Within ωB97X-D3(BJ), gaseous Nb(NEt2)3⁺ (doublet, rearranged, cation of: tris(diethylamido)niobium) is found to have a zero-point energy of 11.443 eV.
An O atom (bonded to 3 Hf at 1.99 to 2.52 Å; 4.1 Å into the amorphous HfO2 from the electrode's outer plane) in a stack of amorphous HfO2 between TaN(001) electrodes was studied in PBEsol ΔSCF on r2SCAN geometries (remark: atoms' shifts narrowly missed their lab check; one small model of the interface; the shift's zero is unsure by a few tenths of an eV), where its O 1s core-level shift with respect to the mean binding energy in a-HfO2 3–5.5 Å from the metal equals -0.28 eV, its initial-state term of ΔE_B(O 1s) relative to the mean E_B at 3–5.5 Å from the metal in the a-HfO2 equals -0.30 eV and its ΔBE(O 1s) from final-state screening (vs. a-HfO2 average at 3–5.5 Å from the metal) equals 0.02 eV.
Within RPBE//r2SCAN+rVV10, the reaction Cl* + H* → HCl(g) (recombinative desorption) at neighbouring atoms of two dimers in one row (Si-Cl and Si-H) on otherwise clean Si0.5Ge0.5(001)-2×1 (2.46 nm² cell) (remark: r2SCAN+rVV10 missed its lab check on barriers; no saddle was found; one random arrangement of the alloy) is found to have an energy barrier of 2.06 eV.
Within r2SCAN on r2SCAN+rVV10 geometries, an O atom (in C4H10AlO; bonded to C and Al) of the adsorbed product of the step Si-H* + AlMe2(OiPr) → Si-AlMe(OiPr)* + CH4 on 2×1-reconstructed Si(100) slab with both atoms of every dimer singly H-terminated (coverage 0.85 per nm²) (remark: the product may have lower forms) is found to have a ground-state Bader charge of O of -1.38 e, a final-state partial charge on O from Bader analysis, including the charge of the core hole of -0.78 e and a gain in QTAIM electron population of the adsorbate due to the core hole (exaggerates the charge transfer) of 0.25.